Compound & Case & Method & Remark & Result \\
\hline
amorphous form of InGaZnO$_4$ & O atom (neighbours Ga at 1.86 Å (which has 4 O), In at 2.09 Å (5 O), In at 2.14 Å (6 O)), defect-free, quenched sample 8, 1 eV broadening, energy scale calibrated to ZnO's measured peak & r2SCAN with a full core hole & not checked against measurements; a learned potential made the glass & O K-edge absorption cross section at the 1st of 4 peaks 0.78 Mb; σ$_{abs}$ at O K-edge peak 2 of 4 1.16 Mb; O K-edge XAS peak height (absolute cross section, 3rd of 4 peaks) 0.55 Mb; photoabsorption cross-section σ at O K-edge peak 4 of 4 0.37 Mb \\
amorphous multicomponent oxide with In, Ga and Zn cations in a mole ratio of 2:2:1 & O atom (neighbours Zn at 1.94 Å (which has 4 O), Ga at 1.98 Å (5 O), Ga at 2.00 Å (5 O), In at 2.36 Å (6 O)), defect-free, quenched sample 4, 1 eV broadening, energy scale calibrated to ZnO's measured peak & r2SCAN with a full core hole & not checked against measurements; a learned potential made the glass & O K-edge XANES peak cross-section (only peak) 1.78 Mb \\
amorphous form of Ga$_2$O$_3$ & O atom (neighbours Ga at 1.97 Å (which has 4 O), Ga at 2.00 Å (5 O), Ga at 2.03 Å (5 O), Ga at 2.24 Å (5 O)), defect-free, quenched sample 2, 1 eV broadening, energy scale calibrated to ZnO's measured peak & LAK with a full core hole on r2SCAN geometries & not checked against measurements; a learned potential made the glass & O K-edge absorption cross section at the 1st of 4 peaks 1.67 Mb; σ$_{abs}$ at O K-edge peak 2 of 4 0.65 Mb; O K-edge XAS peak height (absolute cross section, 3rd of 4 peaks) 0.69 Mb; photoabsorption cross-section σ at O K-edge peak 4 of 4 0.73 Mb \\
amorphous multicomponent oxide with In, Ga and Zn cations in a mole ratio of 1:2:1 & mean spectrum of 8 random O atoms, defect-free, quenched sample 3, 1 eV broadening, energy scale calibrated to ZnO's measured peak & r2SCAN with a full core hole & not checked against measurements; a learned potential made the glass & O K-edge absorption cross section at the 1st of 2 peaks 1.06 Mb; σ$_{abs}$ at O K-edge peak 2 of 2 0.76 Mb \\